r2SCAN+U gives GaCrF6 in R-3 an average Ga Bader charge of 2.24 e, an average Cr Bader charge of 2.11 e and an average F Bader charge of -0.73 e.
r²SCAN gives Mg4NiBi in C2/c an average Mg Bader charge of 1.42 e, an average Ni Bader charge of -3.29 e and an average Bi Bader charge of -2.37 e.
r²SCAN predicts that Pt$_8$In$_2$As in P4/mmm has an average Pt Bader charge of -0.35 e, an average In Bader charge of 1.17 e and an average As Bader charge of 0.44 e.
r²SCAN gives Nb$_{14}$WIr in Cmmm an average Nb Bader charge of 0.19 e, an average W Bader charge of -0.81 e and an average Ir Bader charge of -1.89 e.